compound & space group & system & functional & remark & result \\
\hline
ferroelectric LiNbO3 & R3c & Zr on Li's site & DFT-r2SCAN & this charge state isn't settled & distance from the Zr atom to its nearest neighbour, O (charge +2) 2.02 Å; displacement of the Zr atom from the lattice site (charge +2) 0.08 Å \\
Ru in place of one Pd atom 1.9 Å below the Pd(100) surface & - & - & BEEF-vdW on rescaled rev-vdW-DF2 geometries & the same calculation in rev-vdW-DF2 missed its lab check on pure metals & substitution energy (Ru taken from solid Ru, Pd returned to solid Pd) 0.57 eV; segregation energy (from the like site 3.9 Å deep, negative if this site is favored) 0.03 eV \\
pentatitanium trisilicide (Ti$_{5}$Si$_{3}$) & P6$_{3}$/mcm & $\mathrm{Al_{Ti}}$ center, the lowest of the inequivalent sites & RPBE on r²SCAN geometries & not checked against measurements & solution energy (against bulk Al and bulk Ti) 1.16 eV \\
α-quartz silica & - & $\mathrm{H_{i}}$–$\mathrm{F_{i}}$ complex, charge +1, spin 1/2, about C1 symmetry, nucleus: F with 1 Si at 1.63 Å, part of the defect, 2.08 Å from the atom with the most spin & r²SCAN on HSE06 geometries & HSE06, which gave the structure, may spread the hole too far & net spin on the atom (in its Voronoi cell) 0.148 electrons \\
gas-phase dissociative electron attachment e⁻ + CoCp(C2H4) → Co(C2H4)⁻ + Cp & - & - & r²SCAN-D4//ωB97X-D3(BJ) & not checked against measurements; a ground state's spin is unsure & thermochemical threshold energy at 0 K 3.46 eV \\
the reaction Ti(N(CH3)2)3* → Ti(N(CH3)2)2* + N(CH3)2* on Si-terminated C49-TiSi2(021) (axes a < c < b) & - & - & harmonic transition-state theory on rev-vdW-DF2 & this method missed its lab check on barriers & log10 of the forward rate constant in s⁻¹ (200 °C) 11.2; log10 of the forward rate constant in s⁻¹ (300 °C) 11.5; log10 of the forward rate constant in s⁻¹ (400 °C) 11.7; log10 of the backward rate constant in s⁻¹ (300 °C, per site at unit coverages) 5.7 \\
the gas-phase dissociative ionization e⁻ + TaCl(OH) → TaCl + OH⁺ + 2 e⁻ & - & - & ωB97M-V//ωB97X-D3(BJ) & not checked against measurements; includes a large, rough spin-orbit shift; a ground state's spin is unsure & thermochemical threshold energy at 0 K 18.39 eV \\
am-InGaZnO$_{4}$ & - & Zn atom (bonded to 4 O at 1.93 to 2.10 Å), defect-free, quenched sample 4 & HSE06 on r²SCAN geometries & such values missed their lab check; a learned potential made the glass & quadrupole coupling C_Q of ⁶⁷Zn -18.7 MHz \\